Calculated properties

compound	symmetry	system	measured	functional	n(ω→0) from DMFT
BaCo2(AsO4)2	R-3	-	-	PBEsol+DMFT at 600 K with no U on the anions, paramagnetic, at long wavelengths	1.945
inverse spinel NiFe2O4	Imma, orthorhombic	u: 5.0, double counting: following, bands: pbesol, kelvin: 600, wavelength: 633	NiFe2O4 (trevorite, Fd-3m): refractive index 2.3 (at 589 nm)	PBEsol+DMFT at 600 K with U = 5 eV and no U on the anions, paramagnetic, at long wavelengths	2.18
TiOF	P42/m, tetragonal	double counting: following, bands: r2scan, kelvin: 600, wavelength: 5000	-	r2SCAN+DMFT at 600 K with no U on the anions, paramagnetic, at long wavelengths	2.03
MnAs2O6	P-31m, trigonal	-	-	PBEsol+DMFT at 600 K with no U on the anions, paramagnetic, at long wavelengths	2.02